Computed values

[HSE12] Ag2Cu3, (101) film, about 8 Å thick, with Ti for the outermost Ag: calculated energy band gap = 0.00 eV
[r2SCAN+SOC] CaPtAl (space group Pbcm, no. 57), neutral platinum-on-aluminum antisite, 24-atom cell: electronic density of states near the Fermi level (within about 0.4 eV) = 0.415 states/eV per atom
[hybrid DFT (HSE06)] Ta3WMo2 (space group Cmmm, no. 65), (1 0 0)-oriented surface, 6.9 Å film (remark: doubtful): electronic density of states near the Fermi level (within about 0.2 eV) = 0.858 states/eV per atom
[DFT (r2SCAN)] Ag2ZnSnS4 (space group I-42m), I substituting for S, 1 in 16: unit cell dimension a = 5.544 angstrom, length of lattice vector c = 12.28 angstrom, doped-site bond distance d_avg, averaged over the 4 nearest neighbours = 2.907 angstrom, change in cell volume per atom = 2.856 %
[DFT (r2SCAN)] PtNiCuAl3 (space group P3m1, no. 156): unit cell dimension a = 4.187 angstrom, length of lattice vector c = 5.155 angstrom
[DFT-PBEsol] CuPSe (space group Pnma, no. 62), (0 0 1)-oriented surface, 10.7 Å film: electronic density of states near the Fermi level (within about 0.2 eV) = 0.475 states/eV per atom
[hybrid DFT (HSE06)] NdTlMo2O8 (space group P4/nnc), V substituting for Mo, 1 in 4 (remark: doubtful): calculated widest DOS gap near the Fermi level E_F = 3.902 eV
[DFT-PBEsol] La2TiIr3Si4 (space group C222, no. 21), zinc on the silicon site (site 2 of 3), 1 in 12: substitution energy E_sub = 1.39 eV
[rMS-RPBEl] hexagonal Mn3Ga, vanadium on the gallium site, 1 in 6 (remark: not the ground state; doubtful): electronic density of states near the Fermi level (within about 0.4 eV) = 0.781 states/eV per atom, spin polarization near the Fermi level = -48.55 %, net spin magnetic moment per cell = 60.85 Bohr magnetons, highest spin moment of any atom = 3.551 Bohr magnetons
[DFT-PBEsol] La2Pd3AuP4 (space group C222, no. 21), tellurium on the phosphorus site (site 2 of 3), 1 in 12: substitution energy E_sub = 1.41 eV
[hybrid DFT (HSE06)] InSbSSe2, neutral selenium-on-indium antisite in a sheet, 35-atom cell (remark: doubtful): electron affinity = 4.47 eV
[DFT-PBEsol] La8Te11S (space group C2): directional harmonic mean hole mass ⟨1/m_h*⟩⁻¹ = 0.617 m₀, mixing energy relative to La2Te3 and La2S3 in the Fddd structure = 8.259 meV/atom